GaInSe2 (space group P3m1, #156), (0001) plane strained biaxially by +1.5%, remaining dimensions unchanged / GLLB-SC / me* 0.12 m0
Sn2AlInO6 (space group R3, #146) / LDA / me* 1.46 m0
TiSi2GeO8 (space group P-1, #2), at 16 GPa / PBEsol (remark: doubtful) / me* 2.04 m0
monoclinic HfO2 (space group P21/c), -1% biaxial strain in the (100) plane / LDA (VWN) / me* 1.48 m0
Ga5P3As2 (space group R3m, #160), (0001)-plane biaxial strain: +2.4% / PW91 / me* 0.05 m0
AgCsF2 (space group R-3m, #166) / PBE / me* 0.47 m0
AgInW2O8 (space group P2) / PBE+U (remark: doubtful) / me* 2.18 m0
In2GaAlN4 (space group P3m1) / MS2 / me* 0.09 m0